Computed values

Interstitial Cl in Si (charge 0, spin 1/2, about C2 symmetry, nucleus: Si with 4 Si at 2.30 to 2.38 Å, 2.37 Å from the atom with the most spin, mean of 2 alike) was studied in r2SCAN on HSE06 geometries (remark: the cell is far too small for this state; sensitive to the k-mesh; the isotropic part lacks core polarization), where its ²⁹Si isotropic hf coupling (Axx + Ayy + Azz)/3 equals -19.6 MHz and its ²⁹Si anisotropic HFCC A_aniso (A∥ = A_iso + 2A_aniso) equals -1.00 MHz.
Within DD-r2SCAN, the Al self-interstitial in alpha-Al₂O₃ (overall spin moment 1 μB when the defect charge is 0, 0 μB when it is -1, metastable arrangement when it is 0) (remark: such values missed their lab check) is found to have a full width at half maximum of the emission band at 0 K for hole capture at charge -1 of 0.67 eV.
A C atom (in C2H3O2; bonded to 3 H and C) of reacted acetic acid (split into C2H3O2 (on C) and H (on C)) on clean, symmetrically dimerized (2×1) diamond(100) surface (at a coverage of 0.99/nm²) was studied in HSE06 ΔSCF on r2SCAN+rVV10 geometries (remark: other products may be lower), where its C 1s core-level binding energy (CLBE, from the surface's pre-adsorption vacuum level, aligned to one measured peak) equals 290.35 eV and its C 1s relative binding energy (substrate line set to zero) equals -0.65 eV.
A Li–Ti defect pair (Li_Al–Ti_Al) in AlN (charge 0, spin 1/2, about Cs symmetry, nucleus: N with 3 Al at 1.82 to 1.84 Å and 1 Li at 1.94 Å, 3.33 Å from the atom with the most spin, mean of 2 alike) was studied in r2SCAN on HSE06 geometries (remark: in a test radical the isotropic part was over 25% off the all-electron value), where its isotropic part of the nitrogen-14 hyperfine tensor equals 4.91 MHz and its dipolar hyperfine coupling T of ¹⁴N (A∥ = A_iso + 2T) equals 2.86 MHz.
Within G0W0@r2SCAN + r2SCAN relaxation energies, interstitial Pt in Al₃GaP₄ (P4̄3m) (chemically ordered alloy) (remark: a lower state may be missing; spin-orbit coupling matters here, and is left out; less sure for a partly filled d or f shell; not converged with the cell's size; not checked against measurements) is found to have a (1+/0) level relative to the valence band maximum of 0.57 eV.
Within r2SCAN with a full core hole, an O atom (neighbours Zn at 1.97 Å (which has 4 O), In at 2.12 Å (6 O), In at 2.21 Å (6 O), In at 2.29 Å (3 O); 3.16 Å from the defect) at an O vacancy (charge 0; the missing O was bonded to 3 In; nearest metals In at 1.6 Å, In at 1.9 Å, In at 2.1 Å, In at 3.6 Å and In at 3.6 Å) in amorphous In-Zn oxide (In:Zn = 5:1) (remark: such values missed their lab check; a learned potential made the glass) is found to have an oxygen K-edge absorption threshold shift ΔE relative to the same atom in the absence of the defect of -0.26 eV and an O K-edge NEXAFS centroid shift referenced to the same atom without the defect of -0.09 eV.
Within PBE0-D3(BJ)/SMD//B3LYP-D4, aqueous-phase Si–N bond breaking by NH₃ in silicon nitride modeled by the Si(OH)₃-NH₂ cluster (3 extra explicit H2O, [etchant] = 1 M, associative pathway) (remark: this method missed its lab check) is found to have a Gibbs energy change ΔG for forming the prereaction complex from the separated reactants at 25 °C of 7.2 kJ/mol, a Gibbs free energy change at 25 °C from the separated reactants to transition state 1 (Si-N bond-forming step) of 49.3 kJ/mol, a Gibbs energy of the addition intermediate at 25 °C measured from the isolated reactants of 30.2 kJ/mol, a G_rel(TS2) at 25 °C (Si–N bond rupture, isolated reactants = 0) of 50.4 kJ/mol and a Gibbs free energy change from the separated reactants to the product complex at 25 °C of 1.0 kJ/mol.
A Mg–H defect pair (Mg_Ti–Hᵢ) in rutile (TiO₂) (charge -1, C1 symmetry, local vibrational mode: the 2nd highest of 2, a bend or wag of H across its bond to O) was studied in RPBE at r2SCAN's lattice (remark: the perfect host has unstable modes in r2SCAN), where its harmonic vibrational frequency equals 1027 cm^-1.